Calculated properties

- P8 S19 [#146]: r²SCAN+D4 energy of formation 0.0 eV/atom
- Y2MgS2F4 [I4mm]: r2SCAN meta-GGA energy of formation -3.4 eV/atom